ZrO2 with the monoclinic P21/c structure and dual cation substitution by Al (9.38%) and V (9.38%), cell and ions relaxed to zero stress, single Zr26Al3V3O64 SQS cell by HSE06 hybrid DFT → orientationally averaged static dielectric constant, clamped cell 21.0, lowest principal static dielectric constant at constant strain 16.6, intermediate principal value of the clamped static dielectric tensor 22.2, largest principal static ε_r at constant strain 24.1
rutile TiO2 with 1 Zn for Ti and 1 O vacancy in 8 formula units, lowest arrangement found, stress-free, space group Cm, the ideal rutile cell's axes a ≤ b, single domain at 0 K and fixed strain by GGA-PBEsol (remark: the same calculation in r2SCAN+rVV10 missed its lab check; the cell is polar, so this may be a frozen ferroelectric's response; undoped rutile TiO2 comes out much too soft) → ⟨ε_s⟩ 82.1, static dielectric tensor component ε_aa 69.1, static relative permittivity along the b axis 69.1, static permittivity ε_c 108
polar orthorhombic Hf0.5Zr0.5O2 (space group Pca2_1) with 3.12% of the cations replaced by In and 3.12% by Ta, cell and ions relaxed to zero stress, single Hf15Zr15InTaO64 SQS cell by r2SCAN meta-GGA → orientationally averaged static dielectric constant, clamped cell 23.8, static dielectric constant along the long a axis at fixed strain 20.7, static dielectric constant along b at fixed strain 26.0, polar-axis (c) static dielectric constant, strain-clamped 24.8
monoclinic (P21/c) HfO2 with Al on 6.25% of the cation sites, Ti on 3.12% of the cation sites and compensating vacancies on 1.56% of the O sites, stress-free, one quasi-random Hf29Al2TiO63 cell by DFT-LDA → orientationally averaged static dielectric constant, clamped cell 17.8, lowest principal static dielectric constant at constant strain 14.6, intermediate principal value of the clamped static dielectric tensor 18.4, largest principal static ε_r at constant strain 20.3
monoclinic P21/c ZrO2 with 12.5% cation-site Er doping and 3.12% of O sites vacant for charge compensation, cell and ions relaxed to zero stress, single Zr28Er4O62 SQS cell by DFT-LDA → orientationally averaged static dielectric constant, clamped cell 18.9, lowest principal static dielectric constant at constant strain 16.3, intermediate principal value of the clamped static dielectric tensor 19.3, largest principal static ε_r at constant strain 21.1
a (001) superlattice of anatase TiO2 and SiO2, 2 and 2 cation planes in turn, stress-free, space group P21/m, the ideal anatase cell's axes a ≤ b, single domain at 0 K and fixed strain by GGA-PBEsol (remark: the same calculation in r2SCAN+rVV10 missed its lab check) → ⟨ε_s⟩ 14.5, out-of-plane static dielectric constant 10.8, static dielectric tensor component ε_aa 17.2, static relative permittivity along the b axis 15.4, static permittivity ε_c 10.9
Hf0.25Zr0.75O2 (Pca2₁) doped with Ce at 3.12% of the cation sublattice, cell and ions relaxed to zero stress, single Zr24Hf7CeO64 SQS cell by r2SCAN meta-GGA → orientationally averaged static dielectric constant, clamped cell 25.5, static dielectric constant along the long a axis at fixed strain 21.8, static dielectric constant along b at fixed strain 27.5, polar-axis (c) static dielectric constant, strain-clamped 27.1
ZrO2:(Nb,N) in the polar Pca2₁ phase, 12.5% cation-site Nb and 6.25% anion-site N, cell and ions relaxed to zero stress, single Zr28Nb4O60N4 SQS cell by DFT-LDA → orientationally averaged static dielectric constant, clamped cell 26.7, static dielectric constant along the long a axis at fixed strain 23.1, static dielectric constant along b at fixed strain 28.8, polar-axis (c) static dielectric constant, strain-clamped 28.3
polar Pca2₁ phase of HfO2 with 3.12 cat.% Sr and compensating vacancies on 1.56% of O sites, (001) growth plane, -3% biaxial strain, disorder represented by a single quasi-random Hf31SrO63 supercell by GGA-PBEsol (remark: not checked against measurements) → orientationally averaged static dielectric constant, clamped cell 20.4, low-frequency dielectric constant along the growth direction at constant strain 22.1, ⟨ε_∞⟩ 5.11, static dielectric constant along the long a axis at fixed strain 18.1, static dielectric constant along b at fixed strain 21.0, polar-axis (c) static dielectric constant, strain-clamped 22.1
monoclinic P21/c ZrO2 with 6.25% La substitution on the cation sublattice and, on the O sublattice, 1.56% charge-compensating plus 1.56% uncompensated vacancies, cell and ions relaxed to zero stress, single Zr30La2O62 SQS cell by r2SCAN+rVV10 (remark: not checked against measurements; the gap is narrow, which makes responses unsure) → orientationally averaged static dielectric constant, clamped cell 21.2, ⟨ε_∞⟩ 5.35, lowest principal static dielectric constant at constant strain 17.5, intermediate principal value of the clamped static dielectric tensor 21.9, largest principal static ε_r at constant strain 24.1
perovskite SrZrO3, (110) film at 0% biaxial strain, space group P-1, pseudocubic axes a ≤ b, single domain at 0 K and fixed strain by GGA-PBEsol (remark: not checked against measurements) → ⟨ε_s⟩ 37.3, total (electronic + ionic) out-of-plane dielectric constant 38.2, static dielectric tensor component ε_aa 40.0, static relative permittivity along the b axis 36.0, static permittivity ε_c 35.8
anatase TiO2 with 4 Ce for Ti in 8 formula units, one quasi-random cell, stress-free, space group P21, the ideal anatase cell's axes a ≤ b, single domain at 0 K and fixed strain by GGA-PBEsol (remark: the same calculation in r2SCAN+rVV10 missed its lab check; the anatase cell is probably only metastable; the anatase cell is partly reconstructed; functionals disagree on how polar it is) → ⟨ε_s⟩ 27.5, static dielectric tensor component ε_aa 27.0, static relative permittivity along the b axis 27.0, static permittivity ε_c 28.6